Task: estimate the hybrid DFT (HSE06) result for Au on Zr's site in monoclinic ZrO2 in P21/c (net spin 0 μB at charge +1 and 1 μB at charge 0) (remark: one charge is never the lowest (negative U); from an extrapolated curve; such values missed their lab check).
Answer: reorganisation energy λ for q = +1, starting at the q = 0 equilibrium geometry 3.40 eV